- initial complex formed between TiBr4 and CH3SH in the gas phase before protolytic cleavage to Ti(CH3S)Br3 and HBr, spin singlet: ωB97X-D3(BJ) Ti-Br distance (bond that the reaction breaks) 2.35 Å, Ti-Br Mayer bond order (bond that the reaction breaks) 1.13, H-S distance (bond that the reaction breaks) 1.34 Å, H-S Mayer bond order (bond that the reaction breaks) 0.95, Ti-S distance (bond that the reaction forms) 2.63 Å, Ti-S Mayer bond order (bond that the reaction forms) 0.50